Computed values

Formula; Symmetry; Case; Theory; Remark; e²qQ/h of ²⁷Al [MHz]; Spin density integrated over the atom's Voronoi cell [electrons]
wurtzite AlN; P63mc; vacancy of Al next to a vacancy of N, charge +3, spin 3/2, about Cs symmetry, nucleus: Al with 4 N at 1.87 to 1.88 Å, 1.88 Å from the atom with the most spin, mean of 2 alike; PBEsol on HSE06 geometries; "a state with opposed spins is lower; the ground state is unsure"; -2.27; 0.003
α-Al2O3; R-3c; N on O's site next to a vacancy of Al, charge -3, spin 1/2, about C1 symmetry, nucleus: Al with 1 N at 1.83 Å and 5 O at 1.86 to 1.99 Å, 1.83 Å from the atom with the most spin; r2SCAN on HSE06 geometries; -; -11.0; 0.001
diamond cubic Si; Fd-3m; Al on Si's site next to a vacancy of Si, charge -2, spin 1/2, about C2h symmetry, nucleus: Al with 6 Si at 2.70 to 2.74 Å, part of the defect, 2.73 Å from the atom with the most spin; r2SCAN on HSE06 geometries; -; 2.09; 0.008
alpha-quartz silica; -; aluminum–aluminum defect pair (Al_Si–Al_Si), charge -1, spin 1/2, about C1 symmetry, nucleus: Al with 4 O at 1.70 to 1.81 Å, part of the defect, 1.81 Å from the atom with the most spin; r2SCAN on HSE06 geometries; -; 8.88; -0.007